interstitial H near the interface of amorphous Al2O3 on SnO(001), 0.4 Å from interface 1 in a-Al2O3, bonded to 1 O for q = +1 and to 1 Sn for q = -1 by TASK (remark: one site in one model; shallow levels aren't counted; its depth differs with its charge) → stable charge with the Fermi level at the VBM of SnO 1 e, stable charge with the Fermi level at the CBM of SnO -1 e